Calculations on a (10-11)-oriented LuInO3 surface (No. 148) (d_slab = 9.2 Å) with r2SCAN yield an average nearest-neighbor distance of 2.103 angstrom, a geometric slab thickness excluding atomic radii of 8.612 angstrom and a shortest interatomic distance of 2.030 angstrom.

With PBEsol, we obtain for a (100)-oriented SrFePdGe2 surface (No. 119) (d_slab = 8.5 Å) an average nearest-neighbor distance of 2.542 angstrom, a geometric slab thickness excluding atomic radii of 6.645 angstrom and a shortest interatomic distance of 2.371 angstrom.

With PBE, we obtain for a (11-20)-oriented HfWN2 surface (No. 187) (d_slab = 5.9 Å) an average nearest-neighbor distance of 2.099 angstrom, a geometric slab thickness excluding atomic radii of 4.542 angstrom and a shortest interatomic distance of 2.014 angstrom.

Calculations on a nanosheet of HfTaS2TeSe with PBE yield an average nearest-neighbor distance of 2.576 angstrom, a distance between the outermost atomic planes of 3.860 angstrom, a cell parameter a of 7.198 angstrom, a lattice parameter b of 12.50 angstrom, an average bond length from Se to its 3 closest atoms of 2.647 angstrom and an average bond length from Te to its 3 closest atoms of 2.838 angstrom.

With r2SCAN, we obtain for a (110)-oriented alpha-caesium chloride surface (d_slab = 14.1 Å) an average nearest-neighbor distance of 3.554 angstrom, a geometric slab thickness excluding atomic radii of 11.66 angstrom and a shortest interatomic distance of 3.543 angstrom.

Calculations on a nanosheet of Sb3Ga3Se6Te2S with PBEsol yield an average nearest-neighbor distance of 2.657 angstrom, a distance between the outermost atomic planes of 6.657 angstrom, a cell parameter a of 6.707 angstrom, an average bond length from Te to its 3 closest atoms of 2.937 angstrom and an average bond length from S to its 3 closest atoms of 2.605 angstrom.

Calculations on a (010)-oriented MgCd2C3N6 surface (No. 12) (d_slab = 15.5 Å) with r2SCAN yield an average nearest-neighbor distance of 1.487 angstrom, a geometric slab thickness excluding atomic radii of 13.66 angstrom and a shortest interatomic distance of 1.226 angstrom.

Calculations on a (100)-oriented Y2AlSi2 surface (No. 71) (d_slab = 8.2 Å) with PBE yield an average nearest-neighbor distance of 2.677 angstrom, a geometric slab thickness excluding atomic radii of 6.307 angstrom and a shortest interatomic distance of 2.434 angstrom.

Calculations on a (11-20)-oriented rhombohedral molybdenum diboride surface (d_slab = 6.0 Å) with PBEsol yield an average nearest-neighbor distance of 1.881 angstrom, a geometric slab thickness excluding atomic radii of 4.638 angstrom and a shortest interatomic distance of 1.657 angstrom.

Calculations on a (11-20)-oriented O3-sodium cobalt oxide surface (d_slab = 4.4 Å) with PBE yield an average nearest-neighbor distance of 1.981 angstrom, a geometric slab thickness excluding atomic radii of 3.552 angstrom and a shortest interatomic distance of 1.813 angstrom.

Calculations on the (110) surface plane of cadmium(II) telluride (CdTe) (d_slab = 11.4 Å) with LDA yield an average nearest-neighbor distance of 2.749 angstrom, a geometric slab thickness excluding atomic radii of 9.509 angstrom and a shortest interatomic distance of 2.729 angstrom.

Calculations on a (001)-oriented TiMoSi4 surface (No. 13) (d_slab = 8.9 Å) with PBEsol yield an average nearest-neighbor distance of 2.463 angstrom, a geometric slab thickness excluding atomic radii of 7.600 angstrom and a shortest interatomic distance of 2.396 angstrom.

Calculations on a nanosheet of ordered MoSe0.5S1.5 (No. 8) (layer number N = 1) with PBE+D3(BJ) yield an average nearest-neighbor distance of 2.421 angstrom, a distance between the outermost atomic planes of 3.294 angstrom, a cell parameter a of 3.184 angstrom and a lattice parameter b of 5.510 angstrom.

With PBEsol, we obtain for the (110) surface of Ti (Fm-3m) (8.6 Å film) an average nearest-neighbor distance of 2.750 angstrom, a geometric slab thickness excluding atomic radii of 6.909 angstrom and a shortest interatomic distance of 2.722 angstrom.

Calculations on a nanosheet of ordered W0.5Mo0.5O3 (No. 38) (2L) with rev-vdW-DF2 yield an average nearest-neighbor distance of 1.810 angstrom, a distance between the outermost atomic planes of 13.64 angstrom and an average spacing between adjacent layers of 7.254 angstrom.

Calculations on the (101) surface of HfTaO4 (P4/mmm) (8.6 Å film) with PBEsol yield an average nearest-neighbor distance of 2.110 angstrom, a geometric slab thickness excluding atomic radii of 7.390 angstrom and a shortest interatomic distance of 2.056 angstrom.